{"formula": "aqueous cleavage of the Al-O bond of [Al(H2O)5-OH2]³⁺ by water", "case": "H₂O/H₂O exchange in pure water, 3 explicit waters in addition to the reactants", "xc": "ωB97M-V/C-PCM//B3LYP-D4", "remark": "this method missed its lab check; continuum solvation is poor at so high a charge; ωB97M-V's barriers on metals are below measured ones", "activation free energy at 25 °C (largest rise from the reactants or any earlier minimum) [kJ/mol]": 54.9, "log10 of the pseudo-first-order Eyring rate constant per bond in s⁻¹ at 25 °C in pure water": 3.2}
{"formula": "the reaction SiHCl3* → SiCl3* + H* on Si-terminated Mo3Si(110)", "xc": "harmonic transition-state theory on r²SCAN+rVV10//rev-vdW-DF2", "remark": "the same calculation in rev-vdW-DF2 missed its lab check on barriers; the saddle is mainly another motion than the bond's breaking", "log₁₀ of the forward rate constant kf (s⁻¹) at 200 °C": 12.2, "log₁₀ of the forward rate constant kf (s⁻¹) at 300 °C": 12.2, "log₁₀ of the forward rate constant kf (s⁻¹) at 400 °C": 12.2, "log10(k_rev/s⁻¹) at 300 °C, per site at unit coverages": 5.6, "log10 of the reactive sticking coefficient at 300 °C": -0.1}
{"formula": "perovskite-phase BaTiO3", "case": "epitaxial (001) film, 0% in-plane biaxial strain, R3m symmetry, axes apc ≤ bpc", "xc": "PBEsol", "remark": "not checked against measurements", "lattice parameter along the a axis [Å]": 3.990, "b lattice parameter [Å]": 3.990, "unit-cell edge length c [Å]": 3.991, "cell volume divided by the number of formula units [Å³]": 63.53, "mean angle subtended at a shared anion by adjacent octahedral cations [deg]": 172.5, "maximum deviation of the cell angles from 90° [deg]": 0.1}
{"formula": "Al_Ni substitutional defect at the (101) twin boundary of MnP-type NiSi", "case": "GB solute coverage = 0.99 atoms nm⁻²", "xc": "PBEsol + Landauer transport", "remark": "the same calculation in r2SCAN missed its lab check on pure metals' clean boundaries; a lower structure may exist; may not be converged", "added area-specific resistance vs. the undoped boundary [fΩ m²]": -0.17, "areal resistance [fΩ m²]": 1.43, "mean probability of electron backscattering at the interface [%]": 47.5, "Landauer conductance divided by cross-sectional area [×10¹⁵ S/m²]": 0.3316}
{"formula": "otherwise H-covered Si(001)-2×1", "case": "reaction SiH3Cl(g) → SiH3* + Cl* (dissociative adsorption) at neighbouring atoms of two dimers in one row (bare Si and bare Si), 2.36 nm² cell", "xc": "ωB97M-V//r²SCAN+rVV10", "remark": "not checked against measurements", "precursor-state adsorption energy before reaction (negative = bound) [eV]": -0.39, "reaction energy relative to the separated reactants [eV]": -2.88}
{"formula": "amorphous In-Ga-Zn oxide (In:Ga:Zn = 1:3:6)", "case": "Ga atom (bonded to 4 O; to 5 O without the defect; 2.27 Å from the defect) at an O vacancy (charge +2; the missing O was bonded to 1 Ga and 3 Zn; nearest metals Zn at 2.1 Å, Ga at 2.3 Å, Zn at 2.5 Å, Zn at 2.6 Å and Zn at 3.1 Å)", "xc": "r2SCAN", "remark": "such values missed their lab check; a learned potential made the glass; includes a lasting rearrangement of the glass", "C_Q(⁷¹Ga) [MHz]": 13.1, "ηQ": 0.80}
{"formula": "isolated V⁰–Cu⁰ atom pair", "case": "head-on impact, CM-frame energies, lowest electronic state obtained", "xc": "scalar-relativistic CCSD(T)", "remark": "not checked against measurements", "distance of closest approach at 3000 eV [Å]": 0.3595}
{"formula": "amorphous organosilicate dielectric (SiCOH) averaging 0.33 methyl groups per silicon atom (simulated as Si30C10O55H30)", "case": "reaction Si-O + NH3 → Si-NH2 + H-O of one molecule with one Si-O bond, at one 1.63 Å bond picked for a low product, with the attacked Si bonded to 3 O and 1 C, and the leaving O to 2 Si at an angle of 151° to the bond, with the molecule beside it, before it reacts", "xc": "r²SCAN+rVV10", "remark": "the glass is a bond-switching model", "net atomic charge on the attacked Si (Bader) [e]": 3.15, "leaving O Bader charge [e]": -1.65, "partial charge (Bader) on the molecule's N [e]": -1.21, "AIM charge on the hydrogen atom being transferred [e]": 0.42}
{"formula": "the reaction Ir(C2H4)2(acac)(g) + 0.05072 (CH3)3CNH2(g) → Ir(s) + 19/23 Hacac(g) + 0.2246 CH3CCH(g) + 2 C2H4(g) + 0.05072 HCN(g) + 8/23 CO(g)", "case": "Hacac: acetylacetone (enol), acac: acetylacetonate", "xc": "rev-vdW-DF2", "remark": "this method missed its lab check, putting depositions too far uphill", "ΔEel for the reaction [eV]": 0.64, "thermodynamic driving force as ΔG of reaction at 200 °C, each gas at 1 bar [eV]": -1.42, "thermodynamic driving force as ΔG of reaction at 300 °C, each gas at 1 bar [eV]": -1.81, "thermodynamic driving force as ΔG of reaction at 400 °C, each gas at 1 bar [eV]": -2.19}
{"formula": "amorphous HfO2 MIM capacitor with W(110) electrodes", "case": "model's only O atom bonded to three W and two Hf in the amorphous HfO2 in a stack", "xc": "PBEsol on r²SCAN geometries", "remark": "atoms' shifts narrowly missed their lab check; one small model of the interface; the stack has a lower, rebuilt form; the shift's zero is unsure by a few tenths of an eV", "initial-state O 1s binding-energy shift (relative to the mean line 3 to 5.5 Å from the metal in the amorphous HfO2) [eV]": 1.33}
{"formula": "diamond (C)", "case": "pair made of a carbon interstitial and hydrogen at an interstitial site (C_i–H_i), charge 0, spin 1/2, about Cs symmetry, nucleus: C with 4 C at 1.49 to 1.56 Å, 2.21 Å from the atom with the most spin, mean of 2 alike", "xc": "PBEsol on HSE06 geometries", "isotropic ¹³C hyperfine coupling constant [MHz]": 35.1, "dipolar part of the ¹³C hyperfine interaction, (A∥ − A_iso)/2 [MHz]": 3.25, "N↑ − N↓ in the atom's Voronoi cell [electrons]": 0.029}
{"formula": "the gas-phase dissociative ionization e⁻ + Hf(NMe2)(OEt) → Hf(NMe2)⁺ + OEt + 2 e⁻", "xc": "B2GP-PLYP-D3(BJ)//ωB97X-D3(BJ)", "remark": "not checked against measurements; a structure keeps a stray imaginary mode", "thermochemical threshold Eth(0 K) [eV]": 11.07}
{"formula": "Ru(0001)-(2×2) with 0.25 ML of O in hcp sites", "case": "Ru atom (bonded to 10 C) of intact adsorbed RuCp2, coverage = 0.99/nm2", "xc": "RPBE ΔSCF on r²SCAN+rVV10 geometries", "remark": "not checked against measurements; less sure for a transition metal in a compound", "core-level Ru 3d5/2 binding-energy shift (relative to Ru bonded to 10 C in gaseous RuCp2, after adding the adsorbate-free surface's work function) [eV]": -0.43}
{"formula": "amorphous HfO2 surface with an OH density of 6.7 nm⁻²", "case": "reaction [C6H13S]* + HfCl4 → Cl* + [C6H13S]HfCl3 at a full inhibitor layer of hexanethiol (bound by HexSH + OH* → C6H13S* + H2O; 4.2 per nm²), cell footprint 1.19 nm²", "xc": "optB88-vdW//r²SCAN+rVV10", "remark": "not checked against measurements; from a constrained structure, not a true saddle; one patch of a glass that a learned potential made; the top may be a constrained point on the way into the layer", "transition-state energy relative to the separated reactants [eV]": -0.03}
{"formula": "adsorbed MoBr3 on the Mo–Si-terminated t-MoSi2(110) surface (t = tetragonal)", "xc": "rev-vdW-DF2", "remark": "this method missed its lab check", "adsorption energy, with more negative values meaning stronger binding [eV]": -5.17, "ΔEf (vs. Mo(s), HBr(g), H2(g)) [eV]": -4.29}
{"formula": "(100) IrAl surface", "sg": "Pm-3m", "case": "17.9 Å slab model cleaved between layers separated by 1.50 Å to expose aluminum and iridium on opposite faces, atomic positions optimized in the 1×1 cell", "xc": "r2SCAN", "E_vac − EF (on the side cut with Al outermost) [eV]": 4.51, "E_vac − EF (on the side cut with Ir outermost) [eV]": 4.74}
{"formula": "alpha-quartz SiO2", "sg": "P3_221", "case": "copper at an interstitial site (Cu_i), charge 0, spin 1/2, about C2 symmetry, nucleus: Cu with 2 O at 2.15 to 2.16 Å and 1 Si at 2.33 Å, part of the defect and with the most spin", "xc": "DD-PBE0 on HSE06 geometries", "remark": "transition-metal guests' couplings missed their lab check; this charge is never the stable one; much of the isotropic part may be the PAW potential's error; the orbital term is left out, and may be large", "A_iso(⁶³Cu) [MHz]": 3676}
{"formula": "SiC", "sg": "P63mc", "case": "Si on C's site at the stacking fault (4,1) on (0001), 4H polytype, Zhdanov numbers counted towards the Si face, charge 0", "xc": "PBEsol on rescaled r²SCAN geometries (VASP)", "remark": "not checked against measurements", "segregation energy at the site closest to the fault plane (relative to the bulk cubic site, negative if bound) [eV]": 0.026, "segregation energy at the most favorable site near the fault (relative to the bulk cubic site, negative if bound) [eV]": -0.006}
{"formula": "wurtzite ZnO", "case": "substitutional sodium on the zinc site (NaZn), q = -1, defect density 1×10²⁰ cm⁻³, without phonon-carrier scattering, orientational average", "xc": "PBEsol (partly with r²SCAN force constants) + T-matrix and Boltzmann transport", "remark": "the same calculation in r2SCAN missed its lab check on dopants that give free carriers; the defect's scattering is probably a little low", "lattice contribution to the thermal conductivity at 200 K [W/m·K]": 60.5, "lattice contribution to the thermal conductivity at 400 K [W/m·K]": 27.9, "lattice contribution to the thermal conductivity at 600 K [W/m·K]": 17.2}
{"formula": "monoclinic ZrO2", "sg": "P2_1/c", "case": "substitutional germanium on the zirconium site (GeZr), ground-state structure at each charge state q", "xc": "DD-r²SCAN", "remark": "the supercell may bias an open shell's anisotropy; not checked against measurements", "P_min (q = +1, EF at VBM), lowest principal value of the elastic dipole tensor Pij (P > 0 for expansion) [eV]": -15.0, "second-largest principal value of the elastic dipole tensor Pij at q = +1 with the Fermi level at the valence band edge (positive sign for expansion) [eV]": -5.1, "maximum principal elastic dipole, charge +1, EF − E_VBM = 0 (positive for expansion) [eV]": 0.0}
{"formula": "MoO(acac)* dissociation to Mo(acac)* + O* on the (111) surface of molybdenum", "case": "acac: acetylacetonate", "xc": "harmonic transition-state theory on optB88-vdW//rev-vdW-DF2", "remark": "the same calculation in rev-vdW-DF2 missed its lab check on barriers", "log₁₀ of the forward rate constant kf (s⁻¹) at 200 °C": 4.3, "log₁₀ of the forward rate constant kf (s⁻¹) at 300 °C": 5.8, "log₁₀ of the forward rate constant kf (s⁻¹) at 400 °C": 6.9, "log10(k_rev/s⁻¹) at 300 °C, per site at unit coverages": 8.2}
{"formula": "dissociative electron ionisation of isolated ZrF(OH) (products: ZrF, OH⁺, 2 e⁻)", "xc": "ωB97M-V//ωB97X-D3(BJ)", "remark": "not checked against measurements; a ground state's spin is unsure", "thermochemical threshold Eth(0 K) [eV]": 18.37}
{"formula": "N on O's site in amorphous In-Zn oxide (In:Zn = 5:1)", "case": "at an O site originally bonded to In at 2.04 Å, In at 2.07 Å, In at 2.11 Å", "xc": "HISS", "remark": "a learned potential made the glass; not checked against measurements, and a related check on crystals missed; a single hole may be bound too weakly; one site in one model", "E_CBM - E(+1/0) [eV]": 0.46, "E_CBM - E(0/-1) [eV]": 0.04, "E(+1/0) - E_VBM [eV]": 2.29, "E(0/-1) - E_VBM [eV]": 2.71}
{"formula": "gas-phase fragmentation [BaH2]⁺ (rearranged structure) → H⁺ + BaH", "xc": "ωB97M-V//ωB97X-D3(BJ)", "remark": "not checked against measurements", "energy change on dissociation at 0 K [eV]": 10.66}
{"formula": "clean (110) surface of NiAl", "case": "surface Ni atom (bonded to 6 Al and 4 Ni, and to In of the adsorbate; 0.2 Å below the adsorbate-free surface's top heavy atom; one of 2 alike) beside reacted InMe3 (split into C2H6In (on Al and Ni) and CH3 (on Al and Ni)), coverage = 1.08/nm2", "xc": "r²SCAN on r²SCAN+rVV10 geometries", "remark": "other products may be lower", "ground-state Bader charge of Ni [e]": -1.80, "final-state partial charge on Ni from Bader analysis, including the charge of the core hole [e]": -0.97}
{"formula": "a-InGaZnO4 (cooling rate 270 K/ps)", "case": "O atom (bonded to 1 In, 1 Ga and 1 Zn at 1.85 to 2.15 Å), non-defective cell, melt-quench realization 5", "xc": "LAK on r²SCAN geometries", "remark": "such values missed their lab check; a learned potential made the glass", "¹⁷O quadrupolar coupling constant C_Q [MHz]": 4.21}
{"formula": "clean TiO2 anatase (101)", "case": "reaction HfCl3* → HfCl2* + Cl* (further dissociation; following HfCl4 → HfCl3* + Cl*; the grafted Hf is bonded to three O of the surface), cell cross-section 1.16 nm² parallel to the surface", "xc": "transition-state theory on ωB97M-V//r²SCAN+rVV10", "remark": "not checked against measurements", "log10 of k in 1/s for the activated step at a temperature of 100 °C": 10.8, "log10 of k in 1/s for the activated step at a temperature of 200 °C": 11.1, "log10 of k in 1/s for the activated step at a temperature of 300 °C": 11.3, "log10 of k in 1/s for the activated step at a temperature of 400 °C": 11.4}
{"formula": "H2O adsorbed on bare Co(0001)", "case": "coverage 1.19 per nm², intact", "xc": "r²SCAN+rVV10", "net atoms-in-molecules (Bader) charge on the adsorbate [e]": 0.02, "work function shift upon adsorption [eV]": -0.68, "modulus of the adsorbate's Hirshfeld-projected spin magnetic moment [μB]": 0.02}
{"formula": "sapphire (Al2O3)", "case": "substitutional lead on the aluminum site (PbAl), dopant-favourable growth limit, (Δμ_Pb, Δμ_Al) = (-1.39, -6.62) eV with respect to the elements", "xc": "r²SCAN with HSE06 band edges", "remark": "not checked against measurements", "defect formation energy of the +1 charge state for EF at the valence band edge [eV]": 0.08, "defect formation energy of the 0 charge state for EF at the valence band edge [eV]": 4.18, "defect formation energy of the -1 charge state for EF at the valence band edge [eV]": 8.61, "defect formation energy with EF halfway between the VBM and CBM [eV]": 4.13}
{"formula": "cubic BN", "case": "pair made of substitutional carbon on the nitrogen site and hydrogen at an interstitial site (C_N–H_i), charge state 0", "xc": "r2SCAN", "average partial charge from Bader analysis of 2 boron atoms 1.5 Å away from the defect center [e]": 2.12, "Bader charge on a single B atom at 1.9 Å from the defect centre [e]": 2.12, "Bader charge on a single B atom at 2.0 Å from the defect centre [e]": 2.13, "average partial charge from Bader analysis of 2 nitrogen atoms 2.2 Å away from the defect center [e]": -2.18, "average partial charge from Bader analysis of 2 nitrogen atoms 2.3 Å away from the defect center [e]": -2.19, "Bader charge on a single B atom at 2.5 Å from the defect centre [e]": 2.19}
{"formula": "gaseous Ga(OH)3", "case": "name: trihydroxogallium", "xc": "ωB97M-V without VV10//ωB97X-D3(BJ)", "net dipole moment [D]": 0.02}
{"formula": "extra H atom at the dangling bond of a Si atom bound to three C atoms near the interface of SiO2 on the (0001) and (000-1) faces of 4H-SiC", "case": "d = 0.8 Å into 4H-SiC, interface 1: SiO2/Si-face 4H-SiC(0001)", "xc": "HISS", "remark": "one site in one model; shallow levels aren't counted; a lower structure may be missing", "thermodynamically stable charge state over the entire 4H-SiC band gap [e]": 0.00}